Simulation summary

Formula  Space group  Method  Electron effective mass [electron masses]
MgHfNi₂Bi₂  I4̄2d, no. 122  r²SCAN  0.64